First-principles data

Calculations on the gas-phase ion-pair formation e⁻ + AlHMe2 → AlMe2⁺ + H⁻ + e⁻ with PBE0-D3(BJ)//ωB97X-D3(BJ) (remark: not checked against measurements) yield a reaction threshold energy from thermochemistry at 0 K of 9.02 eV.
With ωB97M-V//ωB97X-D3(BJ), we obtain for the gas-phase dissociative ionization e⁻ + Co(allyl)(CO) → Co(allyl)⁺ + CO + 2 e⁻ (remark: not checked against measurements; spin-contaminated) a reaction threshold energy from thermochemistry at 0 K of 8.28 eV.
With ωB97M-V//ωB97X-D3(BJ), we obtain for the gas-phase ion-pair formation e⁻ + CH2C≡CH → CHCCH⁺ + H⁻ + e⁻ (parent molecule: propargyl radical) (remark: not checked against measurements) a reaction threshold energy from thermochemistry at 0 K of 12.29 eV.
With CCSD(T)//ωB97X-D3(BJ), we obtain for electron-impact dissociative attachment of ZrCl(NH2)2 gas forming Zr(NH2)2 and Cl⁻ (remark: not checked against measurements; a ground state's spin is unsure) a reaction threshold energy from thermochemistry at 0 K of 1.95 eV.
With B2GP-PLYP-D3(BJ)//ωB97X-D3(BJ), we obtain for the gas-phase dissociative electron attachment e⁻ + Si(vinyl)4 → Si(vinyl)3⁻ + C2H3 (remark: not checked against measurements) a reaction threshold energy from thermochemistry at 0 K of 2.84 eV.
With PBE0-D3(BJ)//ωB97X-D3(BJ), we obtain for F⁺ fragment ion production via e⁻ + PO2F → PO2 + F⁺ + 2e⁻ in the gas phase (remark: not checked against measurements) a reaction threshold energy from thermochemistry at 0 K of 22.43 eV.
Calculations on dissociative attachment of a free electron to an isolated PO molecule producing P and O⁻ with PBE0-D3(BJ)//ωB97X-D3(BJ) (remark: not checked against measurements) yield a reaction threshold energy from thermochemistry at 0 K of 4.58 eV.
Calculations on the gas-phase dissociative ionization e⁻ + IrH(chd) → IrH⁺ + chd + 2 e⁻ (chd: 1,3-cyclohexadiene) with PBE0-D3(BJ)//ωB97X-D3(BJ) (remark: not checked against measurements) yield a reaction threshold energy from thermochemistry at 0 K of 11.92 eV.